Calculated properties

| compound | symmetry | system | method | result |
|---|---|---|---|---|
| hexagonal ZnS | - | biaxially strained by -1.5% in the (0001) plane | GGA-PBE | lattice strain Δd/d0 of the (0001) planes 0.878 % |
| TiSSe | - | atomically thin sheet | LDA | mean density of states in a window of roughly ±0.2 eV centred on EF 0.284 states/eV per atom |
| Pb₄C₃Ge | P4̄3m | - | PBE+D3(BJ) | volume per atom 22.4 A^3/atom |
| PdGe | P2₁3 | - | GGA-PBEsol | mean density of states in a window of roughly ±0.2 eV centred on EF 0.323 states/eV per atom |